Simulation summary

crystal  space group  system  functional  remark  result
the gas-phase dissociative ionization e⁻ + n-C3F7 → CF3CF2CF + F⁺ + 2 e⁻  -  parent molecule: heptafluoropropyl radical  r2SCAN-D4//ωB97X-D3(BJ)  not checked against measurements  thermochemical threshold at 0 K 22.68 eV
H-covered Si0.5Ge0.5(100) surface (2×1, 1 H on each dimer atom)  -  etch step (*Ge)(*GeH)(*Si)SiH + H2O(g) → (*Ge)(*GeH)SiH(OH) + *SiH (H2O breaking the Si-Si back bond), reacting Si initially bonded to H (1.49 Å), Si (2.36 Å), Ge (2.40 Å) and Ge (2.45 Å), breaking the 2.36 Å bond, cell area 1.22 nm²  r2SCAN+rVV10  one random arrangement of the alloy  interatomic distance between the newly bonded Si and O atoms in the product 1.66 angstrom; interatomic distance between the newly bonded Si and H atoms in the product 1.49 angstrom
amorphous InGaZnO4 of low density (4.75 g/cm³)  -  O atom (bonded to 1 In, 1 Ga and 1 Zn; 3.30 Å from the defect) at interstitial H (charge -1; as a hydroxyl; nearest metals Ga at 2.4 Å, Zn at 2.6 Å, In at 2.6 Å, Ga at 3.0 Å and Ga at 3.1 Å)  HSE06 on r2SCAN geometries  such values missed their lab check; a learned potential made the glass; metals trap two of the electrons, and in HSE06 such forms are almost never as stable as charge +1; includes a lasting rearrangement of the glass  ¹⁷O quadrupolar coupling constant C_Q 3.69 MHz
reaction Rh(acac)3(g) + 24 H2O(g) → Rh(s) + 15 CO2(g) + 69/2 H2(g)  -  acac: acetylacetonate  optB88-vdW//rev-vdW-DF2  this method missed its lab check, putting depositions too far uphill  ΔE_el for the reaction 11.95 eV; reaction Gibbs energy at 200 °C with all gaseous species at partial pressures of 1 bar -7.54 eV; reaction Gibbs energy at 300 °C with all gaseous species at partial pressures of 1 bar -10.28 eV; reaction Gibbs energy at 400 °C with all gaseous species at partial pressures of 1 bar -13.11 eV
dissociation of adsorbed CH3CH2I into adsorbed C2H5 and I on Ir(111)  -  -  harmonic transition-state theory on r2SCAN+rVV10//rev-vdW-DF2  the same calculation in rev-vdW-DF2 missed its lab check on barriers; further bonds break past the saddle  log10(k_1/s⁻¹), forward step, T = 200 °C 11.3; log10(k_1/s⁻¹), forward step, T = 300 °C 11.6; log10(k_1/s⁻¹), forward step, T = 400 °C 11.8; log10 k_b (s⁻¹ per site, unit coverages) at 300 °C -0.8; log10 of the reaction probability per incident gas molecule at 300 °C 0.0
cubic AlIn3As4  P-43m  phosphorus substituting for arsenic (P_As), ordered phase of the alloy  HSE06  -  stable dopant charge state q (the only one) 0.00 e
bare Mo(110)  -  reaction [C4H9O3P]H* + MoOCl4 → [C4H9O3P]MoOCl3* + HCl at a full inhibitor layer of butylphosphonic acid (bound by BuPO3H2 → PC4H10O3* + ½ H2; 5.9 per nm²), 1.54 nm² cell  rev-vdW-DF2//r2SCAN+rVV10  not checked against measurements; from a constrained structure, not a true saddle; its electronic state is in doubt  energy of the transition state with respect to the separated reactants 3.62 eV
bare (10-10) surface of GaN  -  etch step CHF3(g) → CF2 (near the surface, with no covalent bond to it) + F (on 1 Ga) + H (on 1 N) (CHF3 breaking its C-F bond), 0.99 nm² surface cell  r2SCAN+rVV10  not checked against measurements  activation energy from the adsorbed state 0.69 eV; energy of the transition state with respect to the infinitely separated reactants 0.09 eV; reverse barrier 0.26 eV; largest energy rise from any state to a later one on the reaction profile (overall barrier) 0.69 eV
the reaction Al(C2H5)3I* → Al(C2H5)3* + I* on Al/Sc-terminated Al3Sc(111)  -  -  harmonic transition-state theory on optB88-vdW//rev-vdW-DF2  the same calculation in rev-vdW-DF2 missed its lab check on barriers  log10(k_1/s⁻¹), forward step, T = 200 °C 10.8; log10(k_1/s⁻¹), forward step, T = 300 °C 11.0; log10(k_1/s⁻¹), forward step, T = 400 °C 11.1; log10 k_b (s⁻¹ per site, unit coverages) at 300 °C 8.3
amorphous In-Ga-Zn oxide (In:Ga:Zn = 1:2:1)  -  O atom (bonded to 2 In and 1 Ga; 2.49 Å from the defect) at an O vacancy holding one H (charge -1; as H on metal; the missing O was bonded to 1 In and 2 Ga; nearest metals Ga at 1.9 Å, In at 2.5 Å, Ga at 2.7 Å, In at 3.0 Å and In at 3.6 Å)  r²SCAN  not checked against measurements; a learned potential made the glass; metals trap two of the electrons, and in HSE06 such forms are almost never as stable as charge +1; includes a lasting rearrangement of the glass; without the cell's charged background, about 0.2 eV higher per unit of positive charge; with the core hole its sign may differ  initial-state O 1s core-level shift (CLS) from the mean O binding energy in the defect-free film 0.73 eV; O 1s binding energy shift without final-state effects, relative to the same atom in the absence of the defect 0.27 eV
Cu(111) (clean surface)  -  C atom (bonded to 3 H and Al; one of 2 alike) of intact adsorbed AlHMe2, adsorbed at an areal density of 1.14/nm²  r2SCAN on r2SCAN+rVV10 geometries  -  Q_Bader of C (ground state) -0.71 e; Bader charge on C in the core-hole state, including the charge of the hole -1.37 e; number of electrons gained by the adsorbate on core-hole formation from Bader analysis, which overestimates the charge transfer 0.42
isolated Se⁰–In⁰ atom pair  -  energetically lowest electronic state obtained  scalar-relativistic r2SCAN  -  HOMO level at 1.4 Å separation -4.44 eV; HOMO level at 1.5 Å separation -4.78 eV; HOMO level at 1.6 Å separation -5.10 eV; HOMO level at 1.8 Å separation -5.63 eV; HOMO level at 2 Å separation -6.01 eV; HOMO level at 2.2 Å separation -6.04 eV
a-In–Ga–Zn–O with cation ratio In:Ga:Zn = 1:3:6  -  O atom (bonded to 1 In and 2 Zn; 3.71 Å from the defect) at interstitial H (charge +1; as a hydroxyl; nearest metals Ga at 2.4 Å, Zn at 2.6 Å, Zn at 2.7 Å, Zn at 2.8 Å and Ga at 3.2 Å)  LAK on r2SCAN geometries  such values missed their lab check; a learned potential made the glass  ¹⁷O quadrupolar coupling constant C_Q 3.65 MHz
AlN(10-10) with 1 ML NH2 atop surface Al and 1 ML H atop surface N (one per site)  -  band of the antisymmetric N-C stretch of CH3 bonded to N (mixed with the skeletal bend at Hf bonded to five N; 2 modes per cell) at the reacting site after the step N-H* + Hf(NMe2)4 → N-Hf(NMe2)3* + HNMe2, cell area 0.9 nm²  PBEsol  the product may have lower forms  harmonic vibrational frequency (intensity-weighted average) 1175 cm⁻¹
H-covered Si0.75Ge0.25(001)-2×1, coherently strained to Si (−1.0% in-plane strain)  -  reaction Si2H6(g) + H* → SiH3* + SiH4(g) (exchange with a surface group; the molecule's Si atom gives one of its own H atoms to the leaving group, and takes the surface's) at a surface Si atom, 2.36 nm² surface cell  r2SCAN+rVV10  one random arrangement of the alloy  lower limit of the transition-state imaginary frequency 39 cm⁻¹
gaseous HfCpMe3  -  name: (cyclopentadienyl)trimethylhafnium  PBE0-D3(BJ)//ωB97X-D3(BJ)  not checked against measurements; the ion is at best metastable  EA_adiab -0.25 eV; first VDE of the corresponding monoanion 0.38 eV
one palladium atom on an unsupported 1T-PtSe2 monolayer with two selenium vacancies, one on each side, at the closest possible distance  -  as adsorbed, periodic sheet model with 46 atoms  HSE06+rVV10 on r2SCAN+rVV10 geometries  -  E_HOMO − E_vac (atom side) -5.69 eV; energy of the lowest unoccupied state referenced to the atom-side vacuum level -4.52 eV
bare W(110)  -  reaction HfCl4 → HfCl3* + Cl* at a full inhibitor layer of diethyl sulfide (bound by Et2S → C2H5S* + C2H5*; 2.7 per nm²), 1.48 nm² cell  r2SCAN+rVV10  -  Bader atomic charge of the W atom taking part in the reaction, at the transition state 0.38 e; Bader atomic charge of the Hf atom taking part in the reaction, at the transition state 2.10 e; Bader atomic charge of the Cl atom taking part in the reaction, at the transition state -0.65 e
nitrided SiO2 on the polar faces of 4H-SiC  -  Si atom (bonded to 1 O at 1.62 Å, 2 N at 1.75 to 1.76 Å and 1 Si at 2.32 Å; 1.4 Å from the defect's centre; 2.0 Å into the amorphous SiO2 from the interface at the Si face (0001) of 4H-SiC) at an O vacancy (charge 0; 3.0 Å into the amorphous SiO2 from the interface at the Si face (0001) of 4H-SiC) in a stack  r2SCAN ΔSCF on HSE06 geometries  atoms' shifts narrowly missed their lab check; one small model of the interface; the frozen core made Si's shifts 12% too large in test molecules  change in the same atom's Si 2p binding energy on introducing the defect -0.91 eV
AlF on NiAl(110) with mixed Al/Ni termination  -  surface cell area 0.94 nm²  rev-vdW-DF2  -  φ (coverage 1.1 nm⁻²) 5.30 eV; layer-averaged Bader charge of the adsorbates at a surface density of 1.1 nm⁻² 0.69 e; φ (coverage 8.5 nm⁻²) 4.44 eV; layer-averaged Bader charge of the adsorbates at a surface density of 8.5 nm⁻² 0.41 e; φ (coverage 9.6 nm⁻²) 4.44 eV; layer-averaged Bader charge of the adsorbates at a surface density of 9.6 nm⁻² 0.52 e
clean Si(100)-p(2×2) with buckled dimers  -  one impact of a neutral 50 eV Ar atom, normally incident on a substrate at 0 K, aimed 0.1 Å off the outermost silicon atom, along a line 0.10 Å from top-layer silicon and 1.82 Å from silicon 1.4 Å beneath the top  r2SCAN molecular dynamics  one trajectory, not a mean  kinetic energy of the remaining atoms at the end of the simulation (406 fs) 5.15 eV; net potential energy gained by the end of the 406 fs simulation 15.88 eV; E_diss (damping into the surrounding solid, end of the 406 fs run) 27.47 eV
the gas-phase dissociative ionization e⁻ + AlPhCl2 → AlPhCl + Cl⁺ + 2 e⁻  -  -  B2GP-PLYP-D3(BJ)//ωB97X-D3(BJ)  not checked against measurements  thermochemical threshold at 0 K 17.96 eV
N on O's site in amorphous In-Ga-Zn oxide (In:Ga:Zn = 2:1:3)  -  mean over sites, Fermi level at the conduction band minimum, against ½N2 and ½O2  r²SCAN  a learned potential made the glass; not checked against measurements, and a related check on crystals missed; a single hole may be bound too weakly  E_form, charge state 0 4.60 eV
the reaction Mo(NH3)F5* → Mo(NH2)(HF)F4* on Mo/N-terminated β-Mo2N(001)  -  -  rev-vdW-DF2  a reactant or product has no intact minimum; further bonds break past the saddle  nitrogen-hydrogen distance in the activated complex (bond being broken) 1.17 angstrom; transition-state F–H distance for the bond being formed 1.27 angstrom; magnitude of the TS imaginary frequency with the slab atoms held fixed 334 cm⁻¹; q_Bader(ads) at the TS -1.53 e; E_ZPE(TS) − E_ZPE(IS) -0.16 eV